{"formula": "trigonal CaMg2AsP", "sg": "P3m1", "xc": "DFT-r2SCAN", "root-mean-square displacement of phosphorus along the c axis at 298 K [angstrom]": 0.085, "rms thermal displacement of P atoms normal to the c axis at 298 K [angstrom]": 0.083}
{"formula": "β-Nb2C", "sg": "P-31m", "xc": "DFT-r2SCAN", "root-mean-square displacement of niobium along the c axis at 298 K [angstrom]": 0.054, "rms thermal displacement of Nb atoms normal to the c axis at 298 K [angstrom]": 0.054, "root-mean-square displacement of carbon along the c axis at 298 K [angstrom]": 0.063, "rms thermal displacement of C atoms normal to the c axis at 298 K [angstrom]": 0.061}
{"formula": "hexagonal CsAs4O6I", "sg": "P6/mmm", "xc": "r2SCAN+rVV10", "root-mean-square displacement of cesium along the c axis at 298 K [angstrom]": 0.136, "rms thermal displacement of Cs atoms normal to the c axis at 298 K [angstrom]": 0.129, "root-mean-square displacement of arsenic along the c axis at 298 K [angstrom]": 0.118, "rms thermal displacement of As atoms normal to the c axis at 298 K [angstrom]": 0.084, "root-mean-square displacement of oxygen along the c axis at 298 K [angstrom]": 0.133, "rms thermal displacement of O atoms normal to the c axis at 298 K [angstrom]": 0.100}
{"formula": "hexagonal AlZr3N2", "sg": "P63/mmc", "xc": "DFT-r2SCAN", "root-mean-square displacement of aluminum along the c axis at 298 K [angstrom]": 0.062, "rms thermal displacement of Al atoms normal to the c axis at 298 K [angstrom]": 0.107, "root-mean-square displacement of zirconium along the c axis at 298 K [angstrom]": 0.058, "rms thermal displacement of Zr atoms normal to the c axis at 298 K [angstrom]": 0.054, "root-mean-square displacement of nitrogen along the c axis at 298 K [angstrom]": 0.065, "rms thermal displacement of N atoms normal to the c axis at 298 K [angstrom]": 0.062}
{"formula": "orthorhombic CsLa2CuSe4", "sg": "Cmcm", "xc": "r2SCAN+rVV10", "Cs a-axis RMS displacement at 298 K [angstrom]": 0.119, "rms vibrational amplitude of Cs in the b direction at 298 K [angstrom]": 0.116, "root-mean-square displacement of cesium along the c axis at 298 K [angstrom]": 0.137, "La a-axis RMS displacement at 298 K [angstrom]": 0.086, "rms vibrational amplitude of La in the b direction at 298 K [angstrom]": 0.095, "root-mean-square displacement of lanthanum along the c axis at 298 K [angstrom]": 0.097}
{"formula": "SrC2-II", "sg": "C2/c", "xc": "DFT-r2SCAN", "Sr a-axis RMS displacement at 298 K [angstrom]": 0.109, "rms vibrational amplitude of Sr in the b direction at 298 K [angstrom]": 0.110, "root-mean-square displacement of strontium along the c axis at 298 K [angstrom]": 0.116, "C a-axis RMS displacement at 298 K [angstrom]": 0.146, "rms vibrational amplitude of C in the b direction at 298 K [angstrom]": 0.129, "root-mean-square displacement of carbon along the c axis at 298 K [angstrom]": 0.133}
{"formula": "ZrNiGe", "sg": "Pnma", "xc": "DFT-r2SCAN", "Zr a-axis RMS displacement at 298 K [angstrom]": 0.061, "rms vibrational amplitude of Zr in the b direction at 298 K [angstrom]": 0.066, "root-mean-square displacement of zirconium along the c axis at 298 K [angstrom]": 0.064, "Ni a-axis RMS displacement at 298 K [angstrom]": 0.080, "rms vibrational amplitude of Ni in the b direction at 298 K [angstrom]": 0.075, "root-mean-square displacement of nickel along the c axis at 298 K [angstrom]": 0.072}
{"formula": "hexagonal FeTa3S6", "sg": "P6322", "xc": "DFT-r2SCAN", "root-mean-square displacement of iron along the c axis at 298 K [angstrom]": 0.076, "rms thermal displacement of Fe atoms normal to the c axis at 298 K [angstrom]": 0.090, "root-mean-square displacement of tantalum along the c axis at 298 K [angstrom]": 0.066, "rms thermal displacement of Ta atoms normal to the c axis at 298 K [angstrom]": 0.059, "root-mean-square displacement of sulfur along the c axis at 298 K [angstrom]": 0.072, "rms thermal displacement of S atoms normal to the c axis at 298 K [angstrom]": 0.069}